* Ag1 Cu1 Si1 Te4 Zn1(110) (space group No. 82), terminated by half a layer of AgCuTe2 over Te, from the bulk band edges: HSE06 electron affinity (EA) 4.50 eV
* Ba2HgS3 (space group Pnma), (001) surface, ending in Hg over S, from the bulk band edges: r²SCAN+rVV10 electron affinity (EA) 3.98 eV
* Al2 O6 Te1(110) (space group No. 136), terminated by 3 O over Al4Te2O6, from the bulk band edges: r²SCAN electron affinity (EA) 5.38 eV
* As1 Ru1 Ta1(111) (space group No. 216), terminated by Ta over Ru, from the bulk band edges: r²SCAN electron affinity (EA) 3.25 eV